* clean (001)-oriented monoclinic HfO$_2$ surface, Cl atom (bonded to Zr, and to Hf of the surface; one of 2 alike) of intact adsorbed ZrCl4, coverage 0.95 per nm²: r²SCAN+rVV10 (remark: the surface is metastable, as it has a lower form; partly dissociated, with a bond stretched by over 18%; a bond of the surface opens) chlorine–zirconium bond length 2.63 Å, d(Cl–Hf_surf) 2.55 Å, z − z(top heavy atom of the adsorbate-free surface) 1.9 Å